{"formula": "antiferrodistortive strontium titanate", "case": "Os_Ti, charge +1, spin 3/2, about C1 symmetry, nucleus: Os with 6 O at 1.93 to 1.96 Å, part of the defect and with the most spin", "xc": "HSE06", "remark": "transition-metal guests' couplings missed their lab check; much of the isotropic part may be the PAW potential's error; the PAW potential made test molecules' isotropic parts too large; some of the distortion may be the host's own; the orbital term is left out, and may be large; the isotropic part lacks core polarization; in a test radical the isotropic part was over 25% off the all-electron value", "smallest-magnitude principal Os-189 HFCC [MHz]": -322, "principal ¹⁸⁹Os hyperfine coupling constant (second largest in magnitude) [MHz]": -322, "principal ¹⁸⁹Os hyperfine coupling constant of largest magnitude [MHz]": -322}